First-principles data

## a-InGaZnO (In:Ga:Zn = 2:2:1), O atom (of a hydroxyl; neighbours Ga at 1.96 Å (which has 5 O), In at 2.37 Å (5 O), In at 2.40 Å (6 O); H at 0.976 Å; 0.98 Å from the defect) at interstitial H (charge +1; as a hydroxyl; nearest metals Ga at 2.4 Å, In at 2.6 Å, In at 2.7 Å, In at 3.0 Å and Ga at 3.3 Å), smeared by 1 eV, energy axis anchored to the peak position measured for ZnO
r²SCAN with a full core hole results
remark: not checked against measurements; a learned potential made the glass; includes a lasting rearrangement of the glass
O K-edge absorption intensity at the top of peak 1 of 3 (as a cross section): 1.92 Mb
X-ray absorption cross-section σ at the 2nd of 3 O K-edge peaks: 0.68 Mb
σ_abs at the 3rd of 3 O K-edge peaks: 0.50 Mb

## decomposition of chemisorbed or physisorbed CH4 to surface-bound CH3 and H on Al/Sc-terminated Al3Sc(111)
RPBE//rev-vdW-DF2 results
remark: not checked against measurements
energy of reaction with all species adsorbed separately: 0.32 eV

## diamond cubic elemental silicon [No. 227], Sn_Si–Si_i pair, net spin moment: 1 μB for charge +1, 0 μB for charge 0, metastable defect configuration for charge +1
DD-r²SCAN results
remark: one charge is never the lowest (negative U); it has rearranged away from the named sites; the pair isn't bound at some charges; one vibration describes it poorly; from an extrapolated curve; such barriers missed their lab check, and real ones can be far lower
classical hole-capture energy barrier from the crossing of the configuration-coordinate curves, initial charge 0: 0.13 eV

## gas-phase oxygen atom transfer (OAT) reaction of MoCl4 with N2O forming MoOCl4 and N2
transition-state theory with Eckart tunneling on r²SCAN-D4//ωB97X-D3(BJ) results
remark: the same calculation in ωB97M-V missed its lab check on rates; spin-contaminated; needs a change of spin, so may be far slower
log₁₀ k_∞ at 100 °C (singlet PES, k_∞ in cm³ molec⁻¹ s⁻¹): -26.4
log₁₀ k_∞ at 200 °C (singlet PES, k_∞ in cm³ molec⁻¹ s⁻¹): -23.8
log₁₀ k_∞ at 300 °C (singlet PES, k_∞ in cm³ molec⁻¹ s⁻¹): -21.9
log₁₀ k_∞ at 400 °C (singlet PES, k_∞ in cm³ molec⁻¹ s⁻¹): -20.6